DFT results

Formula, Case, Method, Remark, Result
Si vacancy with added 2 H near the interface of Si3N4 on Si(001), distance from interface 1 into the Si: 3.8 Å, TASK, one site in one model; the same calculation in HSE06 missed its lab check, +1/0 trap level above the silicon valence band edge 0.05 eV; 0/-1 trap level above the silicon valence band edge 0.73 eV
dangling bond of Si3≡Si• type near the Si(001)/SiO₂ interface, distance from interface 2 into the Si: 0.8 Å, hybrid DFT (HSE06), one site in one model; one charge is only metastable; this method failed its lab check, "+1/0 trap level above the silicon valence band edge -0.12 eV; (+1/0) charge transition level below the CBM of Si 1.24 eV; defect level (+1/0) above EV of a-SiO₂ 3.74 eV; EC − Et (+1/0, a-SiO₂) 3.73 eV"
dangling bond of Si3≡Si• type near the Si(001)/HfSiO₄ interface, "top interface HfSiO₄/Si(001), no. 1, 0.7 Å on the Si side", TASK, one site in one model; one charge is only metastable; the same calculation in HSE06 failed its lab check, +1/0 trap level above the silicon valence band edge -0.21 eV
interstitial H in the Si₄O₅N₂/Si(001) interface region, "Δz = 2.4 Å into Si from interface 1, 2 Si bonded in the +1 state, 1 Si in the -1 state", hybrid DFT (HSE06), one site in one model; a metastable level; its depth differs with its charge; this method missed its lab check, "+1/0 trap level above the silicon valence band edge 1.02 eV; (+1/0) charge transition level below the CBM of Si 0.11 eV; defect level (+1/0) above EV of a-Si₄O₅N₂ 3.52 eV; EC − Et (+1/0, a-Si₄O₅N₂) 2.49 eV; 0/-1 trap level above the silicon valence band edge 0.70 eV; (0/-1) charge transition level below the CBM of Si 0.42 eV"